HSE06 gives a Ga dangling bond (backed by three As) with Mg in place of the Ga near the interface of Al2O3 on In0.5Ga0.5As(110) (0.8-Å depth in In0.5Ga0.5As relative to interface 2, where the lower (110) face of In0.5Ga0.5As meets Al2O3) (remark: one site in one model; shallow levels aren't counted) a stable charge state q for EF anywhere in the In0.5Ga0.5As band gap of 0.00 e.